Computed values

compound	space group	method	remark	formation enthalpy [eV/atom]
Au4CuGa2	Pbam	r2SCAN	-	-0.1
SrCaHgP2	Cmc21	PBEsol	-	-0.9
Ag2Hg6BiSbO12	R-3	SCAN+rVV10	-	-0.6
Fr2Na3I5	C2/m	PET-MAD-S 1.6 (machine-learned potential)	-	-1.7
MnAg7AuCu2	Cm	PBEsol	-	0.1
BaSr4Ca8	C2/m	OFR2	doubtful: it includes the strain energy of another functional's geometry	0.0
Ti3Ta3GeSi2	P-62m	r2SCAN+SOC	doubtful: it includes the strain energy of another functional's geometry	-0.6
YAu2Ga2	P4/nmm	optB86b-vdW	doubtful: it includes the strain energy of another functional's geometry	-0.6
Li8Ba2Bi3Sb	Pm	PET-OMAD-S+D3(BJ) (machine-learned potential)	-	-0.8
Mg2CdHgZn4Te8	Amm2	PBEsol	-	-0.5
MgBePb2P4	I-4	r2SCAN+rVV10	doubtful: it includes the strain energy of another functional's geometry	-0.1
La2GaAl2Si3	Pm	optB88-vdW	doubtful: it includes the strain energy of another functional's geometry	-0.5
Ag2Te2Se	C2/m	r2SCAN	doubtful: it includes the strain energy of another functional's geometry	0.0
CoNiInSb	Pmma	AM05	doubtful: it includes the strain energy of another functional's geometry	-0.1
MgZn2HgSTe3	Pm	SOGGA	-	-0.4
Hf6Al2N	Fm-3m	PET-OMat-S (machine-learned potential)	-	-0.6
Sr2Au3	Cmcm	LDA	doubtful: it includes the strain energy of another functional's geometry	-0.6
ScTi3AsP	Amm2	r2SCAN	-	-1.1
CsRbBrI	P4/mmm	SevenNet-0 (machine-learned potential)	-	-1.7
CsRu2As2	I4/mmm	WC	doubtful: it includes the strain energy of another functional's geometry	-0.4
YbPt3	Pm-3m	r2SCAN	doubtful	-0.8
Mn2IrRh2PtAlGa	I2_12_12_1	N12	doubtful: it includes the strain energy of another functional's geometry	-0.6
TiMn2Co6As6	R-3	r2SCAN	-	-0.2
HfB12	Fm-3m	PET-OMAD-S (machine-learned potential)	-	-0.2